Calculated properties

Within r2SCAN+rVV10, the (11-20) surface of SrNiH6 in R-3m (11.6 Å film) is found to have an E_vac − E_VBM of 5.82 eV.